DFT results

[ωB97M-V//ωB97X-D3(BJ)] gaseous GaMe3(OH2), name: aquatrimethylgallium (remark: not checked against measurements; the ion is at best metastable; a dipole-bound anion wouldn't show in this basis): adiabatic electron affinity (the anion is in loosely held pieces) = -0.21 eV
[HSE06] wurtzite AlN with Be on 8.33% of the cation sites and Sn on 8.33% of the cation sites, stress-free, one quasi-random Al40Be4Sn4N48 cell (remark: this method missed its lab check): calculated band gap (counting any defect levels) = 3.97 eV
[RPBE//rev-vdW-DF2] the reaction CH2OH* → CH2* + OH* on Si-terminated tetragonal WSi2(112): activation barrier from the adsorbed reactant = 1.11 eV
[r2SCAN ΔSCF on r2SCAN+rVV10 geometries] bare CoSi2(111), ending in a Si-Co-Si trilayer, Cl atom (bonded to Si and Co of the surface) of reacted SiMeCl3 (split into CH3Cl2Si (on Co and Si) and Cl (on Co and Si)), coverage 0.91 per nm² (remark: not checked against measurements; other products may be lower): core-level Cl 2p3/2 binding-energy shift (relative to Cl bonded to Si in gaseous SiMeCl3, after adding the adsorbate-free surface's work function) = -2.13 eV, initial-state part of the Cl 2p3/2 shift (relative to Cl bonded to Si in gaseous SiMeCl3, after adding the adsorbate-free surface's work function) = 1.00 eV, final-state (screening) part of the Cl 2p3/2 shift (relative to Cl bonded to Si in gaseous SiMeCl3, after adding the adsorbate-free surface's work function) = -3.13 eV
[HSE06] V_O near the SiO₂/Si₀.₅Ge₀.₅(001) interface, Si₀.₅Ge₀.₅ strained to Si, 0.1 Å from the interface 2 plane, in Si₀.₅Ge₀.₅, coordinated to 2 Si (remark: one site in one model; shallow levels aren't counted): stable charge across the gap of Si0.5Ge0.5 = 0.00 e
[HSE06] InGaZnO₄ in No. 10, aluminum at the gallium position neighboring an interstitial fluorine atom, Ga and Zn ordered in rows, charge +2, spin 3/2, about C1 symmetry, nucleus: Al with 5 O at 1.82 to 1.96 Å and 1 F at 1.84 Å, part of the defect, 1.96 Å from the atom with the most spin (remark: the isotropic part lacks core polarization): isotropic ²⁷Al hyperfine coupling a = -9.76 MHz, axial ²⁷Al hyperfine coupling b (A∥ = a + 2b) = 0.64 MHz
[HSE06] non-defective Si–O linkage near the a-SiO₂/a-InGaZnO₄ heterointerface (model 2), 0.8 Å into the amorphous SiO2 from interface 2, total charge 0, reaction: Si-O + H2O → Si-OH + H-O (remark: one path at one site in one model; an end point may not be fully relaxed; the path dips below its end; not checked against measurements): reaction energy (final less initial state) = 0.87 eV
[r2SCAN+rVV10] GaMe3 adsorbed on bare α-Al2O3(0001), molecular adsorption, coverage 0.73 nm⁻² (remark: at best metastable, as a reacted form is lower in r2SCAN+rVV10): net Bader charge on the adsorbate = -0.08 e, vacuum level shift on adsorption = -0.41 eV